Computed values

Ir2 Li1 Ti1 (No. 123), element: Ir
functional: r2SCAN
mean screening shift of the Ir 4f7/2 core level: 0.24 eV

La3RuIr2Sn3 (P-62m), element: Ir
functional: r2SCAN
mean screening shift of the Ir 4f7/2 core level: 0.23 eV